Calculated properties

We ran DFT-PBEsol on an oxygen-for-carbon substitution (site 3 of 3) in Ti3V3C5N (P4/mmm) (1 out of 20) and found that its substitutional energy is -3.77 eV.